First-principles data

Q: What does PBEsol on HSE06 geometries give for Cl substituting for O in monoclinic ZrO₂ (charge 0, spin 1/2, on the O site with 3 Zr at a mean 2.09 Å, about C1 symmetry, nucleus: Zr with 6 O at 2.10 to 2.27 Å and 1 Cl at 2.44 Å, with the most spin) (remark: hardly checked against measurements for such a metal; much of the isotropic part may be the PAW potential's error; the isotropic part is numerically unsure by about 3 MHz; the orbital term is left out, and may be large; the isotropic part lacks core polarization)?
A: The ⁹¹Zr isotropic hyperfine coupling constant is 35.4 MHz.

Task: estimate the r2SCAN on HSE06 geometries result for La substituting for Zr in ZrHfO₄ (space group Pc) (polar orthorhombic phase, Hf and Zr in alternate (001) planes, charge +2, spin 3/2, about C1 symmetry, nucleus: Zr with 7 O at 2.01 to 2.26 Å, 2.2 Å from the atom with the most spin) (remark: a lower, rearranged state exists; the ground state is unsure; the defect's images may have set the spin's place; the isotropic part is numerically unsure by about 3 MHz; the isotropic part lacks core polarization; in a test radical the isotropic part was over 25% off the all-electron value).
Answer: ⁹¹Zr isotropic hyperfine coupling constant 5.35 MHz